{"compound": "orthorhombic TiSi", "space_group": "Pnma", "system": "Be solute, chemical potentials bounded by the elemental phases or spontaneous vacancy formation, competing compounds not considered", "method": "r2SCAN", "remark": "not checked against measurements", "equilibrium interstitial diffusion activation energy Q in the Ti-rich limit, measured from its lowest-energy site [eV]": 5.07, "equilibrium interstitial diffusion activation energy Q in the Si-rich limit, measured from its lowest-energy site [eV]": 3.46}
{"compound": "Si dangling bond (backed by three C) with Sb in place of the Si near the interface of nitrided SiO2 on the polar faces of 4H-SiC", "system": "interface 1 of nitrided SiO₂ on Si-face 4H-SiC (0001), 0.7 Å into the 4H-SiC", "method": "HISS", "remark": "one site in one model; one charge is only metastable; the same calculation in HSE06 missed its lab check", "+2/+1 CTL referenced to the 4H-SiC VBM [eV]": -0.64}